Calculated properties

Within HISS, N in an interstitial position (N_{i}) in 3C-silicon carbide (net spin 0 μB at charge +1 and 1 μB at charge 0) (remark: the spin is unsure; this method missed its lab check) is found to have a (1+/0) level relative to the valence band maximum of 1.28 eV and a (1+/0) level's depth below the conduction band minimum of 1.47 eV. Within DFT (r2SCAN), W on Hf's site next to a vacancy of Hf in monoclinic HfO2 (P21/c) (net spin 0 μB at charge -2 and 1 μB at charge -3) (remark: this method missed its lab check) is found to have a (2-/3-) level relative to the valence band maximum of 3.31 eV and a (2-/3-) level's depth below the conduction band minimum of 1.28 eV. Within hybrid DFT (HSE06), a La–N defect pair (LaHf–NO) in ordered Hf0.5Zr0.5O2 (Pc) (an ordered alloy, in its lowest form at each charge) (remark: the pair may not be bound; its two charges lie on unlike sites or axes; not checked against measurements) is found to have a (0/2-) level relative to the valence band maximum of 2.33 eV, a d(ET − EV)/dp, 0/-2 level of 12 meV/GPa and a ∂(E_CBM − ε(0/-2))/∂P of -1 meV/GPa. Within DFT (r2SCAN), Ge on C's site next to interstitial C in C (Fd-3m) (in its lowest form at each charge) (remark: the spin is unsure) is found to have a (1+/0) level relative to the valence band maximum of 0.43 eV, a d(ET − EV)/dp, +1/0 level of 1 meV/GPa and a ∂(E_CBM − ε(+1/0))/∂P of 4 meV/GPa.